Calculated properties

Ti2ZrSr3O9 (P4/mmm); r2SCAN; formation energy -3.51 eV/atom
SnZrS3 (R3m); SevenNet-l3i5 (machine-learned potential); formation energy -0.99 eV/atom
PbNa2PBr (Cmmm); PBE; formation energy -0.47 eV/atom
Nb2Se5 (Pmm2); PBEsol; formation energy -0.38 eV/atom
LaFePtGa2 (I-4m2); MACE-MPA-0 (machine-learned potential); formation energy -0.60 eV/atom
ZrLaNO2 (Pmma); PBEsol (remark: doubtful: it includes the strain energy of another functional's geometry); formation energy -2.74 eV/atom
PdNiCoWSi8 (R3m); PET-OMat-S (machine-learned potential); formation energy -0.20 eV/atom
NbTaK2O6 (Pm); PBE (remark: doubtful: it includes the strain energy of another functional's geometry); formation energy -2.59 eV/atom
CuAu-ordered InGaP2 (P-4m2); PBEsol; formation energy -0.29 eV/atom
LuTaO4 (Cmmm); WC; formation energy -3.35 eV/atom
NbSTe (R3m); r2SCAN+rVV10 (remark: doubtful: it includes the strain energy of another functional's geometry); formation energy -0.86 eV/atom
Fe2PtPd2Ni3 (Pmm2); PET-OMat-S (machine-learned potential); formation energy -0.09 eV/atom
ScBP2 (C2/m); PET-MAD-S 1.6 (machine-learned potential); formation energy -0.65 eV/atom
Pb2HgSeTe2 (I4mm); r2SCAN+rVV10 (remark: doubtful: it includes the strain energy of another functional's geometry); formation energy -0.36 eV/atom
VTaO5 (Pm); PBE; formation energy -2.49 eV/atom
Te2SnO6 (P21/c); PBEsol; formation energy -1.30 eV/atom